First-principles data

DFT (r2SCAN) predicts that Ruddlesden-Popper Ba2SnO4 (I4/mmm, #139) has a total magnetic moment per atom of 0.00 Bohr magnetons per atom. hybrid DFT (HSE06) predicts that the barium iridium niobium oxide Ba2IrNbO6 (P6_3/mmc, #194) has a total magnetic moment per atom of 0.00 Bohr magnetons per atom. DFT (r2SCAN) gives Hf10C6As5 (P6_3/mmc, #194) a total magnetic moment per atom of 0.00 Bohr magnetons per atom. r2SCAN+rVV10 predicts that the mercury indium tin sulfide HgIn2SnS6 (I4_1/amd, #141) has a total magnetic moment per atom of 0.00 Bohr magnetons per atom. hybrid DFT (HSE06) predicts that BaTi4O9 (Pmmn) has a total magnetic moment per atom of 0.00 Bohr magnetons per atom. DFT (r2SCAN) gives the Sc-Mg compound ScMg3 (Pm-3m, #221) a total magnetic moment per atom of 0.00 Bohr magnetons per atom. DFT (r2SCAN) gives NaSr3SiS3 (Pban, #50) a total magnetic moment per atom of 0.00 Bohr magnetons per atom. DFT (r2SCAN) gives Sc2CuAs (Cmcm) (remark: the magnetic order is undecided) a total magnetic moment per atom of 0.07 Bohr magnetons per atom. r2SCAN+rVV10 predicts that the thallium indium sulfide TlInS2 (P2_12_12_1, #19) has a total magnetic moment per atom of 0.00 Bohr magnetons per atom. DFT (r2SCAN) gives Sr4La2Bi2Mg3NiTa4O24 (P-1) (remark: the magnetic order is undecided) a total magnetic moment per atom of 0.05 Bohr magnetons per atom. DFT (LDA) gives YPb2Ge (Cmcm) a total magnetic moment per atom of 0.00 Bohr magnetons per atom. r2SCAN+rVV10 predicts that the cadmium zinc tin nitride CdZn3Sn4N8 (P1, #1) has a total magnetic moment per atom of 0.00 Bohr magnetons per atom.